First-principles data

| compound | space group | method | result |
|---|---|---|---|
| Ba3Au2Zn | #62 | DFT (r2SCAN) | nearest-neighbour Au–Zn distance 2.65 Å; nearest-neighbour Ba–Au distance 3.31 Å; nearest-neighbour Ba–Zn distance 3.35 Å |
| PbMnCl5 | #15 | r2SCAN+U+rVV10 | mh at 18° to [001] 0.71 mₑ; b-axis hole effective mass 1.7 mₑ; hole effective mass at 18° from the normal to the bc plane 2.8 mₑ |
| ScIr6Ga5 | #71 | DFT (r2SCAN) | atomic volume 14 Å^3/atom |
| La6AuSe5 | #12 | r2SCAN+rVV10 | E_form -2.0 eV per atom |